Calculated properties

Calculations on nickel(II) aluminate spinel with revPBE yield a largest local spin magnetic moment μ_spin of 1.576 μB. Calculations on a (001)-oriented surface of epsilon-iron monosilicide (space group P213) (thickness t = 4.4 Å) with PBEsol yield a largest local spin magnetic moment μ_spin of 1.855 μB. With PBE, we obtain for a neutral Sn vacancy in SnGeO4 (space group Cmmm) (24-atom cell) a largest local spin magnetic moment μ_spin of 0.470 μB. Calculations on a (10-10) film of K2RhF6 (about 10 Å thick, with Rb for the outermost K) with r2SCAN yield a largest local spin magnetic moment μ_spin of 0.584 μB. With mBJ, we obtain for Sn_As in AlInAsP (space group P3m1) (substituted fraction x = 1/9) a largest local spin magnetic moment μ_spin of 0.232 μB. Calculations on a (11-20)-oriented surface of O3-type sodium thiochromite (thickness t = 7.1 Å) with LAK yield a largest local spin magnetic moment μ_spin of 3.101 μB. With revPBE, we obtain for FeOF (iron(III) oxyfluoride) (space group Pmn21) a largest local spin magnetic moment μ_spin of 3.608 μB. Experimentally, FeOF (tetragonal, P42/mnm) has an ordered moment of 4.8 μB (for Fe, neutron diffraction). Calculations on neutral P_Ga in chalcopyrite AlGaP2 (cell size N_atoms = 32) with LDA yield a largest local spin magnetic moment μ_spin of 0.000 μB.